Calculated properties

formula & symmetry & case & method & remark & result \\
\hline
MnGa$_{4}$ & Im$\bar{3}$m & - & hybrid DFT (HSE06) & - & formation energy from the elements 0.0 eV atom⁻¹ \\
InNbF$_{6}$ & Fm$\bar{3}$m & - & PET-MAD-S 1.6 (machine-learned potential) & - & average volume per atom 26 Å^3/atom \\
ScInS$_{2}$ & R3m & - & PET-OMat-S (machine-learned potential) & - & lowest zone-center optical phonon frequency (negative if imaginary) 47.38 cm^-1 \\
YScS$_{2}$ & P4/mmm & - & DFT (PBEsol) & - & bulk elastic modulus 105 GPa \\
SrZrP$_{2}$O$_{8}$ & C2/m & - & DFT (PBEsol) & - & average volume per atom 14 Å^3/atom \\
Na$_{2}$Tl$_{3}$Br$_{5}$ & C2/m & - & HSE12s & - & calculated lowest direct bandgap 3.499 eV \\
ordered In$_{0.5}$Al$_{0.5}$As$_{0.25}$Sb$_{0.75}$ & R3m & - & DFT (r2SCAN) & without LO-TO splitting & maximum zone-center phonon frequency (no LO-TO splitting) 351 cm^-1 \\
SrBe$_{2}$N$_{2}$ & I4/mcm & - & DFT (PBEsol) & without LO-TO splitting & maximum zone-center phonon frequency (no LO-TO splitting) 1049 cm^-1 \\
TiW$_{2}$MoSi$_{8}$ & Pmmm & - & hybrid DFT (HSE06) & - & average volume per atom 13 Å^3/atom \\
Be$_{3}$HgTe$_{4}$ & P$\bar{4}$3m & biaxially strained by +1.5% in the (110) plane & DFT (LDA) & doubtful & static ε$_{r}$ 11 \\
Cu3Ni3Sn2 & Fmmm & +1.5% biaxial strain in the (100) plane & HISS+SOC & doubtful: it relaxed to a cell whose proportions differ from the given one's by over 8% & average volume per atom 13 Å^3/atom \\
Cd$_{3}$Al$_{2}$Te$_{6}$ & R3 & - & DFT (PBEsol) & - & calculated lowest direct bandgap 1.305 eV \\
Mg3Zn3S2Se4 & Cm & - & DFT (PBEsol) & - & average electron effective mass 0.16 m_e \\
Ag3CuPd2Sn2 & Amm2 & - & SevenNet-0 (machine-learned potential) & - & average volume per atom 17 Å^3/atom \\
Mg2ZnCdTe4 & Pm & -2.4% biaxial strain in the (001) plane & DFT (r2SCAN) & - & strain energy 7.755 meV atom⁻¹; average of the two in-plane principal stresses (tension taken as positive) -1.589 GPa \\
CdY$_{2}$SiO$_{6}$ & R$\bar{3}$ & - & G0W0+BSE & - & refractive index n at 589 nm with electron-hole interaction 2.128 \\
Sr4BaS5 & I4/mmm & - & PET-MAD-S 1.6 (machine-learned potential) & - & elastic constant C$_{44}$ 26.24 GPa; Poisson's ratio from the Hill-averaged bulk and shear moduli 0.234; longitudinal wave speed c$_{L}$ in a polycrystal 5.063 km/s; shear sound speed (polycrystalline) 2.985 km/s; elastic-constant Debye temperature T$_{D}$ 321.2 K \\
BaAu & P63/mmc & - & hybrid DFT (HSE06) & - & formation energy from the elements -0.6 eV atom⁻¹ \\
ScAuS$_{2}$ & R3m & - & hybrid DFT (HSE06) & - & calculated lowest direct bandgap 2.305 eV \\
ScPtCu & Cmcm & - & r2SCAN+rVV10 & - & electronic DOS in a window of about ±0.2 eV centered on the Fermi energy 0.583 states/eV per atom \\
ordered W$_{0.5}$Mo$_{0.5}$Ni & Pm & - & DFT (LDA) & doubtful: it includes the strain energy of another functional's geometry & formation energy from the elements 0.0 eV atom⁻¹ \\
SeAt & P$\bar{1}$ & - & rVV10 & - & lowest zone-center optical phonon frequency (negative if imaginary) 37.39 cm^-1 \\
BaCa$_{2}$SeO$_{6}$ & R$\bar{3}$ & - & PBE0 & - & calculated lowest direct bandgap 5.741 eV \\
ordered HgGe$_{0.5}$Si$_{0.5}$As$_{2}$ & I$\bar{4}$ & uniaxially strained by -2% along [001] & DFT (r2SCAN) & - & lattice parameter a 5.984 Å; unit-cell parameter c 10.99 Å; volumetric mass density 6.765 g/cm3; mean nearest-neighbour distance 2.448 Å; smallest first-neighbour distance of germanium 2.448 Å; longest Ge–X distance (X = first-shell neighbor) 2.448 Å \\